{"compound": "LiScTiCoCu2Al3", "space_group": "Pm", "method": "DFT-r2SCAN", "bulk elastic modulus [GPa]": 105}
{"compound": "MgW₂O₆", "space_group": "P-31m, #162", "method": "DFT-r2SCAN", "mean atomic volume [Å³/atom]": 11.1}